Calculated properties

Crystal; Space group; measured; Functional; Result
RbTlPaBr6; P-31c; -; r²SCAN+rVV10; "sizes of spin moments (with spin-orbit coupling, Pa) 0.90 μB; net spin moment (with spin-orbit coupling) 0.93 μB per formula unit"
Cs4CuSb2Cl12; C2/m; band gap = 1.0 eV (2D triple-layered perovskite, direct); HSE06 hybrid DFT; theoretical band gap with spin-orbit coupling 1.45 eV